According to GGA-PBEsol, CuFeBi intermetallic (P4/nmm, tetragonal) (-0.8% uniaxial strain along [001]) (remark: doubtful: differences from other cells or methods may come from unequal k-meshes, smearings or other settings) has a spin-orbit-induced magnetic anisotropy energy (positive for an easy axis) of -0.234 meV atom⁻¹ and a magnetocrystalline anisotropy energy density (positive for an easy axis) of -2.241 MJ/m³.
At the LC-ωPBE level, Ba$_4$Ta$_2$O$_9$ (barium tantalum oxide) (P6$_3$/m, hexagonal) shows a calculated smallest valence-to-conduction band gap at the same k-point of 11.13 eV.